Formula; Space group; Functional; Reflectivity (450 nm) [%]; Reflectivity (550 nm) [%]; Reflectivity (633 nm) [%]; Reflectivity (650 nm) [%]
RhPd5; P4/mmm; DFT (r2SCAN); 69; 71; 73; 74
cubic La3Te4; I-43d; r2SCAN+rVV10; 33; 36; 29; 28
monoclinic ScInSn; P2_1/c; DFT (r2SCAN); 62; 63; 63; 63
rhombohedral Mg3Pd4As; R-3m; DFT (r2SCAN); 44; 56; 59; 60
monoclinic La2Ag2Ga; C2/m; DFT (r2SCAN); 50; 56; 60; 60
Ti2V2C3; C2/m; DFT (r2SCAN); 44; 47; 51; 52
cubic ScPd2Sb; Fm-3m; DFT (r2SCAN); 36; 50; 63; 64
Y2RhAuGa4; Amm2; DFT (r2SCAN); 47; 52; 55; 55
orthorhombic PdPt6Zn5; Immm; DFT (r2SCAN); 55; 60; 59; 59
Er5Ge3C; P63/mcm; DFT (r2SCAN); 45; 42; 40; 40
rhombohedral Ca3Pt7Zn2; R-3m; DFT (r2SCAN); 57; 58; 60; 60
hexagonal BaCu2; P6/mmm; DFT (r2SCAN); 51; 47; 53; 54
tetragonal Y2ScPt4Ga3; P-4m2; DFT (r2SCAN); 44; 48; 50; 51
ScCoGe; P-62m; DFT (r2SCAN); 50; 47; 49; 49
rhombohedral Mg2Pd4CuSb; R-3m; DFT (r2SCAN); 41; 54; 58; 59
rhombohedral Sr8PtN4; R-3m; r2SCAN+rVV10; 28; 25; 27; 27
tetragonal MgHf2Pd9; P4/mmm; DFT (r2SCAN); 65; 59; 56; 56
orthorhombic SrSn2Te4; Cmcm; r2SCAN+rVV10; 49; 45; 46; 46
hexagonal HfZrNi4Ga2; P-6m2; DFT (r2SCAN); 46; 45; 40; 41
Pt6AuGa; P4/mmm; DFT (r2SCAN); 58; 64; 64; 64
Sc3GaO; Pm-3m; DFT (r2SCAN); 55; 53; 54; 58
rhombohedral Fe3In2S2; R-3m; DFT (r2SCAN); 40; 44; 45; 46
orthorhombic Rh2Zn5; Pbam; DFT (r2SCAN); 37; 49; 54; 54
trigonal SrPtSbO6; P312; DFT (r2SCAN); 12; 10; 10; 11